First-principles data

* lead zirconate (No. 38): DFT-PBEsol conduction-band effective mass 0.34 mₑ
* HfZrTi2O8 (C222), +3% uniaxial strain along [010]: DFT-PBE (remark: doubtful) conduction-band effective mass 0.87 mₑ
* Cd₂ZnSeTe₂ (No. 44), +1% biaxial strain in the (100) plane: DFT-PBEsol conduction-band effective mass 0.05 mₑ
* CsTlF₃ (No. 225): DFT-r2SCAN conduction-band effective mass 0.65 mₑ
* MgZnO₂ (No. 156), +1% biaxial strain in the (0001) plane: DFT-PBEsol conduction-band effective mass 0.26 mₑ
* cesium bismuthide (No. 225), at 2 GPa: DFT-PBEsol conduction-band effective mass 0.37 mₑ
* gadolinium oxide (No. 206): DFT-PBE conduction-band effective mass 1.36 mₑ
* Ga3P2N (Cmc21), +0.8% uniaxial strain along [001]: vdW-DF-cx conduction-band effective mass 0.12 mₑ
* Hf₂ZrTiS₈ (No. 10), -2% biaxial strain in the (001) plane: DFT-PBE (remark: doubtful: the gap is so narrow that the bands may be inverted) conduction-band effective mass 0.48 mₑ
* magnesium metasilicate (No. 12), +2.25% uniaxial strain along [010]: DFT-PBE conduction-band effective mass 0.43 mₑ
* cubic perovskite lanthanum aluminate, +1.2% biaxial strain in the (111) plane: rSCAN conduction-band effective mass 0.56 mₑ
* YGa₂Al₂N₅ (No. 8): DFT-PBE (remark: doubtful) conduction-band effective mass 0.24 mₑ
* Ge₈S₃Se₃Te₂ (No. 6): revTPSS conduction-band effective mass 0.27 mₑ
* gallium telluride, ultrathin sheet: DFT-r2SCAN conduction-band effective mass 0.27 mₑ
* alpha-quartz germanium dioxide, -2% biaxial strain in the (10-10) plane: DFT-PBE conduction-band effective mass 0.42 mₑ
* aluminum sulfide (No. 146): DFT (LDA) conduction-band effective mass 0.25 mₑ